kotoite (Mg3(BO3)2) (at 300 K) was studied in r²SCAN, where its κ_L along a in a single 100 nm grain equals 9.8 W m⁻¹ K⁻¹, its phonon thermal conductivity in the b direction inside one 100 nm grain equals 9.1 W m⁻¹ K⁻¹ and its single-grain lattice thermal conductivity κ_l (c axis, 100 nm grain) equals 7.0 W m⁻¹ K⁻¹. K5Hf2F13 (C2/m) (at 300 K) was studied in r²SCAN, where its κ_L along a in a single 100 nm grain equals 0.73 W m⁻¹ K⁻¹, its phonon thermal conductivity in the b direction inside one 100 nm grain equals 0.89 W m⁻¹ K⁻¹ and its single-grain lattice thermal conductivity κ_l (c axis, 100 nm grain) equals 0.94 W m⁻¹ K⁻¹. AgZn2InS4 (I-42m) (at 300 K) was studied in r²SCAN, where its κ_L along a in a single 100 nm grain equals 2.3 W m⁻¹ K⁻¹, its phonon thermal conductivity in the b direction inside one 100 nm grain equals 2.3 W m⁻¹ K⁻¹ and its single-grain lattice thermal conductivity κ_l (c axis, 100 nm grain) equals 1.9 W m⁻¹ K⁻¹. defect chalcopyrite ZnGa2Se4 (at 600 K) was studied in r²SCAN, where its κ_L along a in a single 100 nm grain equals 2.3 W m⁻¹ K⁻¹, its phonon thermal conductivity in the b direction inside one 100 nm grain equals 2.3 W m⁻¹ K⁻¹ and its single-grain lattice thermal conductivity κ_l (c axis, 100 nm grain) equals 3.0 W m⁻¹ K⁻¹. MgGa2Te4 (P-42m) (at 600 K) was studied in r2SCAN+rVV10, where its κ_L along a in a single 100 nm grain equals 2.3 W m⁻¹ K⁻¹, its phonon thermal conductivity in the b direction inside one 100 nm grain equals 2.3 W m⁻¹ K⁻¹ and its single-grain lattice thermal conductivity κ_l (c axis, 100 nm grain) equals 1.1 W m⁻¹ K⁻¹. Rb2PtF6 (P-3m1) (at 300 K) was studied in r²SCAN, where its κ_L along a in a single 100 nm grain equals 0.94 W m⁻¹ K⁻¹, its phonon thermal conductivity in the b direction inside one 100 nm grain equals 0.94 W m⁻¹ K⁻¹ and its single-grain lattice thermal conductivity κ_l (c axis, 100 nm grain) equals 0.80 W m⁻¹ K⁻¹. Within r2SCAN+U, AlMoO4 (Cmmm) (at 600 K) is found to have a κ_L along a in a single 100 nm grain of 7.9 W m⁻¹ K⁻¹, a phonon thermal conductivity in the b direction inside one 100 nm grain of 6.2 W m⁻¹ K⁻¹ and a single-grain lattice thermal conductivity κ_l (c axis, 100 nm grain) of 8.9 W m⁻¹ K⁻¹. SrCr4Se8 (R-3m) (at 300 K) was studied in r2SCAN+rVV10 (remark: metallic, and in good metals electrons carry most of the heat; the lattice part leaves out scattering by electrons, so may be too high), where its κ_L along a in a single 100 nm grain equals 2.4 W m⁻¹ K⁻¹, its phonon thermal conductivity in the b direction inside one 100 nm grain equals 2.4 W m⁻¹ K⁻¹ and its single-grain lattice thermal conductivity κ_l (c axis, 100 nm grain) equals 0.66 W m⁻¹ K⁻¹. Within r²SCAN, Ce3ZnAlS7 (P63) (at 600 K) is found to have a κ_L along a in a single 100 nm grain of 0.72 W m⁻¹ K⁻¹, a phonon thermal conductivity in the b direction inside one 100 nm grain of 0.72 W m⁻¹ K⁻¹ and a single-grain lattice thermal conductivity κ_l (c axis, 100 nm grain) of 0.95 W m⁻¹ K⁻¹. Within r2SCAN+U+rVV10, CrBr3 (R-3) (at 300 K) is found to have a κ_L along a in a single 100 nm grain of 4.0 W m⁻¹ K⁻¹, a phonon thermal conductivity in the b direction inside one 100 nm grain of 4.0 W m⁻¹ K⁻¹ and a single-grain lattice thermal conductivity κ_l (c axis, 100 nm grain) of 0.57 W m⁻¹ K⁻¹. Be2Sn2AsP3 (C2) (at 300 K) was studied in r²SCAN, where its κ_L along a in a single 100 nm grain equals 7.5 W m⁻¹ K⁻¹, its phonon thermal conductivity in the b direction inside one 100 nm grain equals 7.8 W m⁻¹ K⁻¹ and its single-grain lattice thermal conductivity κ_l (c axis, 100 nm grain) equals 7.9 W m⁻¹ K⁻¹. Rb3KS2 (P-4m2) (at 300 K) was studied in r2SCAN+rVV10, where its κ_L along a in a single 100 nm grain equals 1.4 W m⁻¹ K⁻¹, its phonon thermal conductivity in the b direction inside one 100 nm grain equals 1.4 W m⁻¹ K⁻¹ and its single-grain lattice thermal conductivity κ_l (c axis, 100 nm grain) equals 1.3 W m⁻¹ K⁻¹. Within r²SCAN, Y2Te4O11 (C2/c) (at 300 K) is found to have a κ_L along a in a single 100 nm grain of 2.5 W m⁻¹ K⁻¹, a phonon thermal conductivity in the b direction inside one 100 nm grain of 2.0 W m⁻¹ K⁻¹ and a single-grain lattice thermal conductivity κ_l (c axis, 100 nm grain) of 1.7 W m⁻¹ K⁻¹. Within r²SCAN, RbNdO2 (R-3m) (at 300 K) is found to have a κ_L along a in a single 100 nm grain of 5.5 W m⁻¹ K⁻¹, a phonon thermal conductivity in the b direction inside one 100 nm grain of 5.5 W m⁻¹ K⁻¹ and a single-grain lattice thermal conductivity κ_l (c axis, 100 nm grain) of 2.2 W m⁻¹ K⁻¹. Within r2SCAN+U, BaCo2Si2O7 (C2/c) (at 600 K) is found to have a κ_L along a in a single 100 nm grain of 0.83 W m⁻¹ K⁻¹, a phonon thermal conductivity in the b direction inside one 100 nm grain of 1.2 W m⁻¹ K⁻¹ and a single-grain lattice thermal conductivity κ_l (c axis, 100 nm grain) of 1.2 W m⁻¹ K⁻¹. Within r²SCAN, ordered Sn0.5Ge0.25Si0.25 (I-42d) (at 300 K) is found to have a κ_L along a in a single 100 nm grain of 9.1 W m⁻¹ K⁻¹, a phonon thermal conductivity in the b direction inside one 100 nm grain of 9.1 W m⁻¹ K⁻¹ and a single-grain lattice thermal conductivity κ_l (c axis, 100 nm grain) of 8.2 W m⁻¹ K⁻¹. Within r2SCAN+rVV10, ZnInAsTe (R3m) (at 300 K) is found to have a κ_L along a in a single 100 nm grain of 5.6 W m⁻¹ K⁻¹, a phonon thermal conductivity in the b direction inside one 100 nm grain of 5.6 W m⁻¹ K⁻¹ and a single-grain lattice thermal conductivity κ_l (c axis, 100 nm grain) of 4.3 W m⁻¹ K⁻¹. TaNbO2N2 (C2/m) (at 600 K) was studied in r²SCAN, where its κ_L along a in a single 100 nm grain equals 2.6 W m⁻¹ K⁻¹, its phonon thermal conductivity in the b direction inside one 100 nm grain equals 4.8 W m⁻¹ K⁻¹ and its single-grain lattice thermal conductivity κ_l (c axis, 100 nm grain) equals 2.4 W m⁻¹ K⁻¹. Within r2SCAN+rVV10, K3P11 (Pbcn) (at 300 K) is found to have a κ_L along a in a single 100 nm grain of 0.43 W m⁻¹ K⁻¹, a phonon thermal conductivity in the b direction inside one 100 nm grain of 0.42 W m⁻¹ K⁻¹ and a single-grain lattice thermal conductivity κ_l (c axis, 100 nm grain) of 0.40 W m⁻¹ K⁻¹. Within r²SCAN, Ba2SrSc2O6 (I4/mmm) (at 600 K) is found to have a κ_L along a in a single 100 nm grain of 2.3 W m⁻¹ K⁻¹, a phonon thermal conductivity in the b direction inside one 100 nm grain of 2.3 W m⁻¹ K⁻¹ and a single-grain lattice thermal conductivity κ_l (c axis, 100 nm grain) of 1.2 W m⁻¹ K⁻¹. Within r²SCAN, HfGeO4 (I41/amd) (at 600 K) is found to have a κ_L along a in a single 100 nm grain of 4.6 W m⁻¹ K⁻¹, a phonon thermal conductivity in the b direction inside one 100 nm grain of 4.6 W m⁻¹ K⁻¹ and a single-grain lattice thermal conductivity κ_l (c axis, 100 nm grain) of 5.3 W m⁻¹ K⁻¹. Ni3PtO2(BO3)2 (C2/m) (at 600 K) was studied in r2SCAN+U, where its κ_L along a in a single 100 nm grain equals 3.2 W m⁻¹ K⁻¹, its phonon thermal conductivity in the b direction inside one 100 nm grain equals 11 W m⁻¹ K⁻¹ and its single-grain lattice thermal conductivity κ_l (c axis, 100 nm grain) equals 6.2 W m⁻¹ K⁻¹. Sm2O2Se (P-3m1) (at 600 K) was studied in r²SCAN, where its κ_L along a in a single 100 nm grain equals 5.5 W m⁻¹ K⁻¹, its phonon thermal conductivity in the b direction inside one 100 nm grain equals 5.5 W m⁻¹ K⁻¹ and its single-grain lattice thermal conductivity κ_l (c axis, 100 nm grain) equals 3.5 W m⁻¹ K⁻¹. KYP4O12 (C2/c) (at 300 K) was studied in r²SCAN, where its κ_L along a in a single 100 nm grain equals 1.3 W m⁻¹ K⁻¹, its phonon thermal conductivity in the b direction inside one 100 nm grain equals 1.2 W m⁻¹ K⁻¹ and its single-grain lattice thermal conductivity κ_l (c axis, 100 nm grain) equals 1.2 W m⁻¹ K⁻¹. ZnInGaTe4 (I-4) (at 300 K) was studied in r2SCAN+rVV10, where its κ_L along a in a single 100 nm grain equals 2.1 W m⁻¹ K⁻¹, its phonon thermal conductivity in the b direction inside one 100 nm grain equals 2.1 W m⁻¹ K⁻¹ and its single-grain lattice thermal conductivity κ_l (c axis, 100 nm grain) equals 2.5 W m⁻¹ K⁻¹. Within r2SCAN+rVV10, Bi4VTe7 (P-3m1) (at 300 K) is found to have a κ_L along a in a single 100 nm grain of 1.5 W m⁻¹ K⁻¹, a phonon thermal conductivity in the b direction inside one 100 nm grain of 1.5 W m⁻¹ K⁻¹ and a single-grain lattice thermal conductivity κ_l (c axis, 100 nm grain) of 0.27 W m⁻¹ K⁻¹. Within r²SCAN, KGa(SeO3)2 (Pnma) (at 600 K) is found to have a κ_L along a in a single 100 nm grain of 0.97 W m⁻¹ K⁻¹, a phonon thermal conductivity in the b direction inside one 100 nm grain of 1.9 W m⁻¹ K⁻¹ and a single-grain lattice thermal conductivity κ_l (c axis, 100 nm grain) of 0.73 W m⁻¹ K⁻¹. VO2F (Pnma) (at 300 K) was studied in r2SCAN+rVV10, where its κ_L along a in a single 100 nm grain equals 1.2 W m⁻¹ K⁻¹, its phonon thermal conductivity in the b direction inside one 100 nm grain equals 8.3 W m⁻¹ K⁻¹ and its single-grain lattice thermal conductivity κ_l (c axis, 100 nm grain) equals 2.6 W m⁻¹ K⁻¹. PtS2 (R-3m) (at 300 K) was studied in r2SCAN+rVV10, where its κ_L along a in a single 100 nm grain equals 41 W m⁻¹ K⁻¹, its phonon thermal conductivity in the b direction inside one 100 nm grain equals 41 W m⁻¹ K⁻¹ and its single-grain lattice thermal conductivity κ_l (c axis, 100 nm grain) equals 0.73 W m⁻¹ K⁻¹. Within r²SCAN, Ir3Si4 (Pnma) (at 300 K) (remark: metallic, and in good metals electrons carry most of the heat; the lattice part leaves out scattering by electrons, so may be too high) is found to have a κ_L along a in a single 100 nm grain of 4.2 W m⁻¹ K⁻¹, a phonon thermal conductivity in the b direction inside one 100 nm grain of 6.6 W m⁻¹ K⁻¹ and a single-grain lattice thermal conductivity κ_l (c axis, 100 nm grain) of 5.2 W m⁻¹ K⁻¹. Within r²SCAN, CaPdPt2O6 (Cmmm) (at 300 K) is found to have a κ_L along a in a single 100 nm grain of 16 W m⁻¹ K⁻¹, a phonon thermal conductivity in the b direction inside one 100 nm grain of 12 W m⁻¹ K⁻¹ and a single-grain lattice thermal conductivity κ_l (c axis, 100 nm grain) of 27 W m⁻¹ K⁻¹. Cu2ZnSiSeS3 (Cm) (at 600 K) was studied in r²SCAN, where its κ_L along a in a single 100 nm grain equals 1.8 W m⁻¹ K⁻¹, its phonon thermal conductivity in the b direction inside one 100 nm grain equals 1.7 W m⁻¹ K⁻¹ and its single-grain lattice thermal conductivity κ_l (c axis, 100 nm grain) equals 1.6 W m⁻¹ K⁻¹.